| Compound | Symmetry | Case | Functional | Result |
|---|---|---|---|---|
| Al₃CZr₅ | #193 | - | r²SCAN | phonon-limited resistivity at 300 K along the best direction in r2SCAN, with any correction for spin-orbit coupling 46.58 μΩ cm |
| Sc2ZrAs2Se | Immm | spin-orbit: if heavy | r²SCAN | phonon-limited resistivity at 300 K along the best direction in r2SCAN, with any correction for spin-orbit coupling 23.28 μΩ cm; ratio of the highest to the lowest resistivity by direction in r2SCAN, with any correction for spin-orbit coupling 1.35; phonon-limited resistivity at 77 K by Ziman's formula in r2SCAN, with any correction for spin-orbit coupling 4.24 μΩ cm; rise of the phonon-limited resistivity with temperature at 300 K in r2SCAN, with any correction for spin-orbit coupling 0.362 % per K; Drude lifetime of the electrons at 300 K in r2SCAN, with any correction for spin-orbit coupling 7.7 fs; plasma energy in r2SCAN, with any correction for spin-orbit coupling 4.84 eV |